| crystal | case | functional | remark | rms EPR linewidth ΔB_rms (whole pattern, In, Ga and H hyperfine structure) [mT] | residual In, Ga and H hyperfine-induced ESR width without the dominant nucleus (SD of the full spectrum about its centre) [mT] | spin-density participation ratio normalised to a cell of about 170 atoms |
|---|---|---|---|---|---|---|
| amorphous InGaZnO4 | O vacancy (charge +1; the missing O was bonded to 1 In, 1 Ga and 2 Zn; nearest metals Ga at 1.9 Å, Zn at 2.2 Å, Zn at 2.3 Å, In at 2.4 Å and Zn at 3.3 Å) | LAK on r2SCAN geometries | not checked against measurements; a learned potential made the glass; it may ionize in a larger cell; this form is never the stable one in HSE06 | 71.7 | 22.8 | 0.046 |